Simulation summary

PBEsol run on Nb36CrSi23 (Pmm2), (111) surface, no spin finished: surface energy = 2.52 J/m²
r2SCAN run on hexagonal Hf₃Ti₂Sb₃ (101̄0) surface (P6₃/mcm) finished: surface energy = 1.09 J/m²
r2SCAN run on hexagonal Nb₅Ge₃C (101̄1) surface (P6₃/mcm) finished: surface energy = 2.13 J/m²
r2SCAN+rVV10 run on Gd3InO (Pm-3m), (110) surface finished: surface energy = 1.38 J/m²
r2SCAN run on FeRh4Si2 (Pnma), (101) surface finished: surface energy = 2.14 J/m²
r2SCAN run on orthorhombic NbVCo (102) surface (Amm2) finished: surface energy = 2.82 J/m²
r2SCAN+rVV10 run on Pd4Zn (R-3m), (01-12) surface finished: surface energy = 1.88 J/m²
r2SCAN run on L21 Pd₂ZrSn (110) surface finished: surface energy = 1.39 J/m²
r2SCAN run on Rh2Sn3 (P63/mmc), (10-11) surface finished: surface energy = 1.14 J/m²
r2SCAN run on triclinic ordered Zr₀.₁₂₅Ti₀.₈₇₅O₂ (012) surface (P1) finished: surface energy = 1.03 J/m²
r2SCAN run on SrTi2O5 (Pnma), (111) surface finished: surface energy = 0.94 J/m²
r2SCAN run on orthorhombic Y₂Rh₂Zn (112) surface (Immm) finished: surface energy = 1.29 J/m²
r2SCAN run on monoclinic ordered PbZr₀.₇₅Ti₀.₂₅O₃ (100) surface (Pm) (remark: may be polar) finished: surface energy = 1.06 J/m²
r2SCAN run on Ca5Ni9As7 (P-6), (10-10) surface, no spin finished: surface energy = 0.69 J/m²
r2SCAN run on cubic Al₃₁Bi (111) surface (Pm3̄m) finished: surface energy = 0.79 J/m²
r2SCAN run on orthorhombic CsC₂N₃ (001) surface (Pbcm) finished: surface energy = 0.14 J/m²
PBEsol run on trigonal Hf₃C₂N (101̄2) surface (P3̄m1) finished: surface energy = 1.85 J/m²
r2SCAN run on tetragonal ordered Sn₀.₂₅Ge₀.₅Si₀.₂₅ (116) surface (I4̄2d) finished: surface energy = 1.01 J/m²
r2SCAN+rVV10 run on tetragonal La₅Ge₃N (112) surface (I4/mcm) finished: surface energy = 0.99 J/m²
r2SCAN run on orthorhombic ordered Hg₀.₂₅Cd₀.₇₅O (120) surface (Pmn2₁) finished: surface energy = 0.79 J/m²
r2SCAN run on orthorhombic Sc₃Cu₄Ge₄ (121) surface (Immm) finished: surface energy = 1.31 J/m²
r2SCAN run on monoclinic Na₃GdI₂Br₄ (101̄) surface (C2) finished: surface energy = 0.20 J/m²
r2SCAN run on tetragonal Mg₂PdAg (102) surface (P4/mmm) finished: surface energy = 1.05 J/m²
r2SCAN run on Ca2PdGa3 (Cm), (11-2) surface finished: surface energy = 0.96 J/m²
r2SCAN run on trigonal ThHf₂N₃ (0001) surface (P3̄m1) finished: surface energy = 2.30 J/m²
r2SCAN run on Fe3GaAl2 (P63/mmc), (20-23) surface finished: surface energy = 1.67 J/m²
r2SCAN+rVV10 run on rhombohedral Hg₄In₅Se (113) surface (R3̄m) finished: surface energy = 0.46 J/m²
r2SCAN+rVV10 run on orthorhombic K₂Ag₂SnTe₄ (010) surface (Fmm2) finished: surface energy = 0.26 J/m²
r2SCAN run on orthorhombic CaNbO₃ (010) surface finished: surface energy = 1.34 J/m²
r2SCAN run on B2 LaMg (210) surface finished: surface energy = 0.93 J/m²
r2SCAN run on HfNbB3 (Cmcm), (111) surface finished: surface energy = 3.12 J/m²
r2SCAN+rVV10 run on monoclinic RbHgSbSe₃ (011) surface (P2₁/c) finished: surface energy = 0.38 J/m²